Computed values

Within hybrid DFT (HSE06), the SrSnF₆(001) surface (space group Fm3̄m, cubic) (film thickness 13.1 Å) is found to have a conduction band minimum below the vacuum level of 3.10 eV.
Within hybrid DFT (HSE06), Tl substituting for Cd in a sheet of CdBr2 (1 in 12) is found to have a conduction band minimum below the vacuum level of 5.81 eV.
Within HISS, a neutral Se-on-Te antisite (3-fold site) in a sheet of Te2Se (48-atom cell) (remark: doubtful) is found to have a conduction band minimum below the vacuum level of 4.93 eV.
the MgZrO₃(0001) surface (space group R3̄, rhombohedral) (film thickness 9.4 Å) was studied in DFT-LDA, where its conduction band minimum below the vacuum level equals 1.45 eV.
Within r²SCAN+D3(BJ), a sheet of Bi₂STeI₂ (space group Pm, monoclinic) (3 layers thick) (remark: doubtful) is found to have a conduction band minimum below the vacuum level of 5.38 eV.
Within hybrid DFT (HSE06), the β-KBH₄(100) surface (film thickness 7.0 Å) is found to have a conduction band minimum below the vacuum level of 1.00 eV.
Within r²SCAN+rVV10, the RaPbTeO₆(112̄0) surface (space group P312, trigonal) (film thickness 11.0 Å) is found to have a conduction band minimum below the vacuum level of 5.20 eV.
Within DFT (PBEsol), the hexagonal perovskite CsVCl₃(112̄0) surface (film thickness 10.8 Å) (remark: not the ground state) is found to have a conduction band minimum below the vacuum level of 2.76 eV.
the In₅PAs₂Sb₂(100) surface (space group I4̄m2, tetragonal) (film thickness 8.8 Å) was studied in DFT-LDA, where its conduction band minimum below the vacuum level equals 4.12 eV.
The (010) surface of BaI4 (space group P-1) (15.7 Å film) was studied in DFT (r2SCAN), where its conduction band minimum below the vacuum level equals 4.31 eV.
The (010) surface of CsZnAs (space group C2/m) (4.2 Å film) was studied in hybrid DFT (HSE06), where its conduction band minimum below the vacuum level equals 2.52 eV.
the Fr₂RbLuF₆(110) surface (space group Fm3̄m, cubic) (film thickness 13.6 Å) was studied in DFT (PBEsol), where its conduction band minimum below the vacuum level equals 1.70 eV.